DFT results

We ran r2SCAN+rVV10 on the reaction RuO4 → RuO3* + O* at a full inhibitor layer of trimethylamine (bound by NMe3 → C3H8N* + ½ H2; 3.2 per nm²) on bare ruthenium(0001) (surface cell area 1.57 nm²) (remark: not checked against measurements) and found that its reaction energy to the adsorbed products, relative to the separated reactants is -4.92 eV.
We ran rev-vdW-DF2//r2SCAN+rVV10 on the reaction Ru(tmm)(CO)3 → C7H5O3Ru* + H* (by C-H scission; Ru(tmm)(CO)3 = tricarbonyl(trimethylenemethane)ruthenium) at a full inhibitor layer of butanethiol (bound by BuSH → C4H9S* + ½ H2; 5.9 per nm²), less one molecule per cell, on bare molybdenum(110) (surface cell area 1.54 nm²) (remark: not checked against measurements; an unconfirmed saddle) and found that its TS energy relative to separated reactants is 0.78 eV, its E$_a$ from the adsorbed state is 1.13 eV and its transition-state energy difference between the inhibited and uninhibited surfaces (inhibited − uninhibited, each at its best site) is 5.39 eV.
We ran r2SCAN with spin–orbit coupling on K$_3$Au$_5$Pb [#74] (structure optimized with r2SCAN, axes chosen so that b > c > a) and found that its (ρ₀λ)_a, constant mean free path is 30.3 ×10⁻¹⁶ Ω m², its (ρ₀λ)_b, constant mean free path is 106 ×10⁻¹⁶ Ω m², its ρ₀λ product along c (constant mean free path approximation) is 79.1 ×10⁻¹⁶ Ω m² and its product of bulk resistivity and electron mean free path ρ$_{0λ}$ (constant λ, conductivity averaged over directions) is 54.5 ×10⁻¹⁶ Ω m².
We ran PBEsol on an interlayer of chlorine (8 atoms/nm²) sandwiched between Si-terminated (111) surfaces of fluorite-structure NiSi$_2$ (layers listed bottom to top, parallel close-packed rows, the two electrodes aligned) (remark: the same calculation in r2SCAN missed its lab check; an idealized interface; a small or negative work is unsure) and found that its work of separation for the easiest cleavage plane is 0.04 J m⁻².
When N on Ga's site in wurtzite GaN [P63mc] (charge +3, spin 1/2, about Cs symmetry, nucleus: Ga with 4 N at 1.94 to 1.96 Å, 3.49 Å from the atom with the most spin) is calculated with r2SCAN on HSE06 geometries (remark: the isotropic part lacks core polarization; in a test radical the isotropic part was over 25% off the all-electron value), the gallium-69 contact hyperfine constant is -11.2 MHz and the ⁶⁹Ga anisotropic hyperfine parameter b (A∥ = a + 2b) is 0.56 MHz.
When H2O adsorbed on a full inhibitor layer of pivalic acid (bound by tBuCOOH + OH* → C5H9O2* + H2O; 3.3 per nm²) on amorphous HfO$_2$ with 6.7 OH per 100 Å² of surface (surface cell area 1.19 nm²) is calculated with HSE06-D3(BJ)//r2SCAN+rVV10 (remark: r2SCAN+rVV10 missed its lab check on layers' densities and losses; one patch of a glass that a learned potential made), the E$_{ads}$ of the molecule (negative = bound) is -0.70 eV.
When the gas-phase dissociative ionization e⁻ + BCl3(SMe2) → BCl2(SMe2)⁺ + Cl + 2 e⁻ is calculated with PBE0-D3(BJ)//ωB97X-D3(BJ) (remark: not checked against measurements), the thermochemical onset at 0 K is 10.28 eV.
We ran HSE06-D3(BJ)//r2SCAN+rVV10 on the reaction O-H* + MoCp2H2 → O-MoH2(C5H5)* + CpH (MoCp2H2 = bis(cyclopentadienyl)dihydridomolybdenum) on amorphous SiO$_2$ with 4.1 OH per 100 Å² of surface (surface cell area 1.45 nm²) (remark: not checked against measurements; one patch of a glass that a learned potential made; the reference surface relaxed to a lower form; the slab has a lower form) and found that its reaction energy to the adsorbed products, relative to the separated reactants is -0.40 eV, its reaction energy to the fully separated products, referenced to the separated reactants is 1.17 eV and its by-product desorption energy is 1.57 eV.
We ran RPBE on Cu solute atom at the [001] symmetric tilt Σ5 (210) grain boundary in face-centred cubic Al (one impurity atom per 0.89 nm²) (remark: only its sign in r2SCAN was checked against measurements) and found that its ΔW$_{sep}$ per solute atom (Rice-Wang), solute at the most stable site of either fracture surface, negative for embrittlement is 0.27 eV.
We ran DD-PBE0 on HSE06 geometries on Zn substituting for Al in α-alumina (charge 0, spin 1/2, about C1 symmetry, nucleus: Zn with 6 O at 1.92 to 2.12 Å, part of the defect, 2.08 Å from the atom with the most spin) and found that its quadrupole coupling constant of ⁶⁷Zn is 34.5 MHz and its spin density integrated over the atom's Voronoi cell is 0.122 electrons.
We ran HSE06 on r2SCAN geometries on an In atom (neighbours O at 2.12, 2.13, 2.18, 2.24, 2.25 and 2.33 Å; nearest metal Zn at 2.94 Å; 4.27 Å from the defect) at an O vacancy (charge +1; the missing O was bonded to 1 Ga and 3 Zn; nearest metals Ga at 1.7 Å, Zn at 2.1 Å, Zn at 2.4 Å, Zn at 2.7 Å and Zn at 3.3 Å) in amorphous In-Ga-Zn-O (In:Ga:Zn = 1:3:6) (remark: a learned potential made the glass; this form is never the stable one in HSE06) and found that its s-like net spin within the atom's PAW radius is 0.004 electrons, its p-projected spin density integrated over the atomic PAW sphere is 0.002 electrons and its d-orbital spin population in the atom's PAW sphere is 0.001 electrons.
We ran DD-PBE0 on HSE06 geometries on a defect pair of Hf substituting for In and an In-site vacancy in IGZO [#10] (Ga and Zn ordered in rows, charge -1, spin 1/2, on the In site with 6 O at a mean 2.19 Å and the In site with 6 O at a mean 2.19 Å, about C1 symmetry, nucleus: In with 6 O at 2.14 to 2.22 Å, 5.07 Å from the atom with the most spin) and found that its spin density integrated over the atom's Voronoi cell is 0.000 electrons.
We ran ωB97M-V/C-PCM//B3LYP-D4 on the wet-etch step in which aqueous OH⁻ breaks the Si-H bond of the silicon model cluster Si(SiH$_3$)$_3$-H (microsolvated by 3 extra waters, 1 mol/L etchant, associative route) (remark: this method missed its lab check) and found that its Gibbs free energy of activation ΔG‡ at 25 °C for the greatest climb from the reactants or any previously reached minimum is 76.8 kJ/mol and its log10(k$_{Eyring}$/s⁻¹) per bond at 25 °C with 1 mol/L etchant is -0.7.
When gaseous Rh(MeCp)(chd) (chd: 1,3-cyclohexadiene) is calculated with PBE0-D3(BJ), the shortest Rh-C distance from center to ligand is 2.088 Å, the longest Rh–C coordination bond length at the Rh centre is 2.264 Å, the IAO charge on the central Rh is 0.69 e and the Bader charge of the central Rh atom is 0.47 e.
We ran HSE06 on near-interfacial V_O defect containing 2 added H atoms, a-Al$_2$O$_3$ on a-InGa$_3$Zn$_2$O$_8$ (1.1 Å deep in a-InGa$_3$Zn$_2$O$_8$, measured from interface 1) (remark: one site in one model; a metastable level; this method missed its lab check) and found that its ε(+1/0) − E$_{VBM}$, a-InGa$_3$Zn$_2$O$_8$ is 1.49 eV.
When Ni on Mo's site in Mo3Al [Pm-3n] is calculated with PBEsol (remark: not checked against measurements), the formation energy relative to the most stable Ni site in the extreme Mo-rich limit, where a native defect has zero formation energy is 1.88 eV, the formation energy relative to the most stable Ni site in the extreme Al-rich limit, where a native defect has zero formation energy is 0.00 eV and the ΔE$_f$ relative to the most stable Ni site (midpoint chemical potentials) is 0.52 eV.
When SiH4 adsorbed on Ni/Si-terminated NiSi(111) is calculated with optB88-vdW//rev-vdW-DF2 (remark: the same calculation in rev-vdW-DF2 missed its lab check on binding energies), the harmonic free energy of adsorption at 10 Pa and 200 °C is 0.63 eV, the harmonic free energy of adsorption at 10 Pa and 300 °C is 0.81 eV and the harmonic free energy of adsorption at 10 Pa and 400 °C is 0.99 eV.
We ran RPBE on rescaled r2SCAN geometries on a free-standing 1.07 nm thick (111) film of NiAl [Pm-3m] (13 atomic layers, both faces Al-terminated, with 7.1 N atoms/nm² adsorbed in an ordered layer on the top face) (remark: this method missed its lab check on elements' work functions) and found that its electron work function W, mean of the top and bottom sides is 4.30 eV.
We ran rev-vdW-DF2 on C$_2$H$_6$* → 2 CH$_3$* on Al/Sc-terminated Al$_3$Sc(111) (remark: not checked against measurements) and found that its surface reaction energy ΔE, each adsorbate in its own cell is 0.16 eV.
When the gas-phase oxidative addition Ru(C6H6) + NH3 → RuH(C6H6)(NH2) is calculated with ωB97M-V//ωB97X-D3(BJ) (ωB97X-V for some structures) (remark: this method missed its lab check on activation energies), the activation enthalpy at 298 K relative to the separated reactants on the singlet surface is 30.9 kJ/mol.
We ran r²SCAN on a free-standing 1.5 nm diameter [0001] nanowire of Os [P63/mmc] (54 atoms per repeat) and found that its N$_{broken}$/N$_{bulk}$ for bonds no longer than 3.21 Å in the ideal cut is 17 % and its ratio of undercoordinated to total atoms N$_{uc}$/N$_{tot}$ for the ideal bulk truncation is 56 %.
When the Σ7 (321)[-111] symmetric tilt grain boundary in CsCl-type IrAl is calculated with r²SCAN (remark: not checked against measurements), the work of separation per unit area is 3.54 J m⁻².
When the formation of HCl* and OH* from H$_2$O* and Cl* on the (001) facet of β-Mo$_2$N terminated by both molybdenum and nitrogen is calculated with harmonic transition-state theory on RPBE//rev-vdW-DF2, the log10 of the reverse rate constant in s⁻¹ at 300 °C, per site at unit coverages is 13.1.
We ran rev-vdW-DF2//r2SCAN+rVV10 on tetrakis(dimethylamido)hafnium adsorbed on a full inhibitor layer of butanethiol (bound by BuSH → C4H9S* + ½ H2; 5.6 per nm²), less one molecule per cell, on bare TiN(100) (1.78 nm² cell) (remark: not checked against measurements; its electronic state is in doubt; the reference layer relaxed to a lower form) and found that its E$_{ads}$ of the molecule (negative = bound) is -0.54 eV.
We ran r2SCAN+rVV10//rev-vdW-DF2 on the fragmentation of surface-bound CHC into surface-bound CH and a carbon adatom on the nickel-terminated (100) face of delta-Ni$_2$Si (axes chosen so that b < a < c) (remark: not checked against measurements) and found that its surface reaction energy ΔE, each adsorbate in its own cell is 0.68 eV.
When aqueous Si–N hydrolysis of the Si(NHSiH$_3$)$_2$(OH)-NHSiH$_3$ cluster model of SiN_x with water as the attacking species (+3 explicit H2O, pure H2O, direct, no adduct) is calculated with DLPNO-CCSD(T)/CBS//B3LYP-D4 plus ωB97M-V/SMD solvation (remark: this method missed its lab check), the Gibbs free energy of association of the separated reactants into the reactant complex at 25 °C is 20.3 kJ/mol, the Gibbs energy at 25 °C of the activated complex (formation of Si–O, rupture of Si–N, 3 hydrogen transfers) taking the separated reactants as zero is 111.1 kJ/mol and the ΔG of the product complex vs. separated reactants (25 °C) is -12.5 kJ/mol.
When a Zn atom (bonded to 4 O at 1.92 to 2.09 Å) in amorphous In-Ga-Zn-O (In:Ga:Zn = 1:1:2) (no defects, quench #5) is calculated with r²SCAN (remark: such values missed their lab check; a learned potential made the glass; the sign means little, as η is near 1), the ⁶⁷Zn C_Q is -14.1 MHz and the electric-field-gradient (EFG) asymmetry η is 0.93.
We ran RPBE on r2SCAN+rVV10 geometries on one Zn atom on free-standing pristine monolayer 1T-HfS2 (remark: the same calculation in r2SCAN+rVV10 missed its lab check) and found that its binding strength at the deepest site, measured from the isolated atom (positive if bound) is -0.15 eV.
When the Au vacancy on Au-terminated fluorite AuAl2(100) (ideal surface with the energetically preferred termination) is calculated with PBEsol + transition-state theory with r2SCAN vibrations (remark: the same calculation in r2SCAN missed its lab check on pure metals' adatoms; its lowest form is 2 × Au vacancy plus Au on Al's site plus Al adatom; a lower path may exist; this ideal face wouldn't be stable in equilibrium), the log10 of the surface-defect hopping diffusivity in cm²/s at 300 °C is -12.0.
We ran scalar-relativistic LDA on a neutral Zr atom interacting with a neutral Pd atom in vacuum (state: lowest found, energy reference: free atoms) (remark: not checked against measurements) and found that its energy relative to the separated atoms at R = 1.3 Å is 41.06 eV, its energy relative to the separated atoms at R = 1.4 Å is 23.43 eV, its energy relative to the separated atoms at R = 1.5 Å is 12.32 eV, its energy relative to the separated atoms at R = 1.6 Å is 5.363 eV, its energy relative to the separated atoms at R = 1.8 Å is -1.572 eV and its energy relative to the separated atoms at R = 2 Å is -3.998 eV.
We ran r2SCAN with HSE06 band edges on F on O's site in rhombohedral BaTiO3 [R3m] (remark: this method missed its lab check on levels) and found that its ZPL energy for hole capture by the 0 charge state is 3.53 eV, its Franck-Condon shift d$_{FC}$ for capture of a hole by a center of charge 0 is 0.65 eV, its mean phonon energy ħω for hole capture at q = 0 is 69 meV, its lower bound on the HR factor for hole capture at charge 0 is 9.5, its classical nonradiative hole-trapping barrier (defect charge 0 before capture) is 3.17 eV and its emission FWHM at 300 K for hole capture in charge state 0 is 0.54 eV.
When an In atom (bonded to 6 O; 3.52 Å from the defect) at an O vacancy holding two H (charge 0; as two H on metals; the missing O was bonded to 3 In; nearest metals In at 2.0 Å, In at 2.1 Å, In at 2.3 Å, In at 2.8 Å and In at 3.3 Å) in non-crystalline In-Zn oxide of metal composition In:Zn = 5:1 is calculated with r²SCAN (remark: such values missed their lab check, which had only other elements; a learned potential made the glass; the sign means little, as η is near 1), the ¹¹⁵In nuclear quadrupole coupling constant (C_Q) is -200 MHz and the electric-field-gradient (EFG) asymmetry η is 0.97.